Simulation summary

DFT-PBEsol predicts that ZnCd2Sc (No. 225) has a near-Fermi-level density of states (DOS, window half-width ≈ 0.2 eV) of 0.354 states/eV per atom, a Fermi-surface average of v_F of 7.144 10⁵ m/s, a G_H of 26.56 GPa, an aggregate Young's modulus Y (VRH) of 71.61 GPa, a second-order elastic constant C11 of 92.99 GPa and a second-order elastic constant C12 of 71.24 GPa. DFT (LDA) gives ordered In0.5Ga0.5Bi (No. 12) (biaxially strained by +1.6% in the (001) plane) a near-Fermi-level density of states (DOS, window half-width ≈ 0.2 eV) of 0.411 states/eV per atom. DFT-PBEsol gives Rh3Ru5 (No. 229) (in the Ru5Co3 lattice) a near-Fermi-level density of states (DOS, window half-width ≈ 0.2 eV) of 1.763 states/eV per atom, a spin polarization near the Fermi level of -2.72 % and a maximum local spin moment of 0.191 Bohr magnetons. DFT-PBEsol gives Au3Pt2Y3 (No. 189) a near-Fermi-level density of states (DOS, window half-width ≈ 0.2 eV) of 0.641 states/eV per atom.